Relaxed structures from a DFT study of the gas-phase ligand exchange WH(O)Cl3 + AlH3 → WH2(O)Cl2 + AlH2Cl

They can include metastable forms and fragments. Learned potentials proposed many of the starting structures.

The products' complex (1 Al, 3 Cl, 4 H, 1 O and 1 W atoms, singlet), relaxed in ωB97X-D3(BJ):
10
pbc="F F F"
W 0.972 0.449 0.173
Cl -1.01 -0.405 1.601
Cl 1.96 0.435 2.22
Cl 2.976 0.182 -0.897
H 1.232 1.9 -0.589
O -0.058 -0.337 -1.012
Al -1.672 -1.112 -0.465
H -1.564 -2.682 -0.535
H -2.871 -0.232 -0.982
H 0.036 1.801 0.487

The products' complex (1 Al, 3 Cl, 4 H, 1 O and 1 W atoms, singlet), relaxed in ωB97X-V:
10
pbc="F F F"
W 0.979 0.451 0.177
Cl -1.019 -0.411 1.608
Cl 1.969 0.449 2.228
Cl 2.981 0.182 -0.906
H 1.234 1.898 -0.594
O -0.06 -0.334 -1
Al -1.682 -1.118 -0.468
H -1.569 -2.688 -0.546
H -2.878 -0.234 -0.988
H 0.046 1.805 0.49

The reactants' complex (1 Al, 3 Cl, 4 H, 1 O and 1 W atoms, singlet), relaxed in ωB97X-D3(BJ):
10
pbc="F F F"
W 0.784 0.136 -0.691
Cl -0.169 2.12 -1.341
Cl 2.952 -0.439 -0.926
Cl 0.156 -0.78 -2.72
H 0.428 -1.445 -0.267
O 0.764 0.492 1.054
Al -0.974 0.09 1.469
H -1.871 1.365 1.664
H -0.927 -0.212 -0.369
H -1.144 -1.327 2.127
